Task: estimate the DFT-PBEsol result for K2PtC2 (P-3m1) (+2% biaxial strain in the (0001) plane, other dimensions held) (remark: doubtful: the differences between the cells may be largely numerical noise or rounding).
Answer: reciprocal of the direction-averaged inverse hole effective mass 0.451 m₀

Task: estimate the AM05 result for rhombohedral BaTiO3 (R3m) (+1% biaxial strain in the (0001) plane).
Answer: reciprocal of the direction-averaged inverse hole effective mass 1.361 m₀, energy difference ΔE with respect to the unstrained lattice 2.126 meV atom⁻¹ and mean in-plane stress σ∥ (positive = tensile) 2.880 GPa

Task: estimate the DFT-PBEsol result for cubic Sr2InVO6 (Fm-3m) (constrained to the Sr2InTaO6 lattice) (remark: doubtful).
Answer: reciprocal of the direction-averaged inverse hole effective mass 1.266 m₀

Task: estimate the PW91 result for SrIn2S4 (Cccm) (+1.5% shear strain between [010] and [100]).
Answer: reciprocal of the direction-averaged inverse hole effective mass 0.961 m₀